At the DFT (r2SCAN) level, orthorhombic CaRe<sub>4</sub>Si<sub>2</sub> (No. 65) shows a bulk modulus B of 155 GPa.